SrFe3Ni6As5 in P63/mmc was studied in GGA-PBE, where its E_f equals -0.34 eV atom⁻¹.